Compound; Functional; Remark; Radius of the largest interstitial hole, to the nearest nucleus [Å]
Σ25 (710)[001] symmetric tilt grain boundary in β-Sn; r²SCAN; "r2SCAN puts another bulk phase lower; a lower structure may exist; may depend on the cell's size; the boundary is a wide layer"; 2.72